- (11-20) GaAlAsSb surface (P3m1), d_slab = 8.5 Å: PBE+D3 (remark: doubtful: it includes the strain energy of another functional's geometry) surface energy γ 0.61 J/m²
- SnSiGe2 (Cm): GFN1-xTB (tight binding) volume 25.3 Å^3/atom
- TiSnS4, chlorine-for-sulfur substitution (next to 1 Sn and 2 Ti) in a sheet, at an equibiaxial in-plane strain of -3%, 1 of every 24 replaced: PBE work function Φ 5.81 eV
- hexagonal close-packed Ag: PBEsol (remark: doubtful: the k-mesh, or the interpolation on it, may be too coarse) N(E) within ~0.4 eV of EF 0.289 states/eV per atom